Calculated properties

Formula  Symmetry  System  Theory  p-type PF_max (averaged over directions, model fitted to full electron-phonon matrix elements) [μW/(cm K²)]
ZnBe$_{3}$Se$_{4}$  P3m1  carriers: holes  a model fitted to full electron-phonon transport (PBEsol, on bands fitted to HSE06's, with spin-orbit coupling)  6.8